Computed values

Formula	Space group	Case	Theory	Remark	net spin moment [Bohr magnetons per atom]
La2FeAlO6	#123	at 20 GPa	PBE+U	doubtful	0.5
La2FeGaO6	R-3	on the lattice of La2FeAlO6	LDA+U	-	0.5
MnFe2	Fmmm	-	DFT-PBEsol	-	1.7
manganese dichloride (MnCl2)	#164	on the lattice of TiCl2	rVV10	-	1.7